- tetragonal intermetallic CrRh4CuGa2 [P4/mmm]: vdW-DF-cx average DOS within approximately ±0.4 eV of the Fermi level 0.674 states/eV per atom, maximum local spin moment 2.287 Bohr magnetons